Formula & Symmetry & Functional & Remark & Formation enthalpy [eV/atom] & experiment \\
\hline
Fe1 O3 Sb1 & Pm & BLYP & not the ground state; doubtful: it includes the strain energy of another functional's geometry & -1.21 & - \\
tetragonal SrHfO3 & I4/mcm & PBEsol & - & -3.42 & SrHfO3 (Pnma): formation enthalpy -426.26 kcal/mol (298 K) \\
Al1 Co2 V1 & Fm-3m & BLYP & doubtful: it includes the strain energy of another functional's geometry & -0.40 & - \\
Lu2GaTe & R-3m & r²SCAN & - & -0.97 & - \\
Cu3 S2 Sn2 & R-3m & r2SCAN+D3(BJ) & - & -0.10 & - \\
Al2 In3 N1 P4 & Imm2 & rMS-RPBEl & doubtful: it includes the strain energy of another functional's geometry & -0.33 & - \\
Bi1 Se3 Sn1 & R-3 & BEEF-vdW & - & -0.33 & - \\
Mg3 S2 Se1 & Cc & LDA & doubtful: it includes the strain energy of another functional's geometry & -1.41 & - \\